| Crystal | Symmetry | Case | Method | Formation energy E_f [eV] |
|---|---|---|---|---|
| Ba2FeO6Ti | Fm-3m | Vac_Fe^{×}, pure-element reservoirs, 40-atom supercell | r2SCAN meta-GGA | 7.9 |
| Al4Mo9Nb3 | P-4m2 | Vac_Mo^{×} (site 3 of 3), pure-element reservoirs, 32-atom supercell | DFT (PBEsol) | 3.1 |
| AlInScY | P4mm | Y_In^{×}, pure-element reservoirs, 32-atom supercell | r2SCAN meta-GGA | 1.2 |
| FeCl4 | Cmmm | neutral Cl vacancy (1-fold site), 40-atom cell, Fe-rich | rVV10 | -0.3 |